Crystal, Case, Theory, Remark, Result
a-Al2O3 on a-InGaZn4O7, O atom (bonded to 3 Al at 1.73 to 2.01 Å; 1.4 Å from the defect's centre; 2.3 Å into the amorphous Al2O3 from the interface) at an O vacancy with added 2 H (charge +2; 1.4 Å into the amorphous Al2O3 from the interface) in a stack, PBEsol ΔSCF on HSE06 geometries, atoms' shifts narrowly missed their lab check; one small model of the interface; includes a wider rearrangement of the stack, core-level O 1s binding-energy shift (relative to the same atom without the defect) 1.58 eV; initial-state part of the O 1s shift (relative to the same atom without the defect) 1.67 eV; final-state (screening) part of the O 1s shift (relative to the same atom without the defect) -0.09 eV
uncovered (0001) face of ruthenium, "O atom (in C9H10O3Ru; bonded to C) of reacted tricarbonyl(2,3-dimethylbutadiene)ruthenium (split into C8H10O2Ru (on Ru) and CO (on Ru)), surface coverage 0.99 nm⁻²", r2SCAN ΔSCF on r2SCAN+rVV10 geometries, "not checked against measurements; other products may be lower; a charge-transfer final state, so the main line may lie higher", "core-level O 1s binding-energy shift (relative to O bonded to C in gaseous Ru(dmbd)(CO)3, after adding the adsorbate-free surface's work function) -1.73 eV; final-state (screening) part of the O 1s shift (relative to O bonded to C in gaseous Ru(dmbd)(CO)3, after adding the adsorbate-free surface's work function) -2.23 eV"